Simulation summary

VSnO2 (vanadium tin oxide) (#166), In(Sn), 1/7 substitution by HSE06 hybrid DFT (remark: doubtful: the cell isn't fully relaxed) => substitution energy -0.59 eV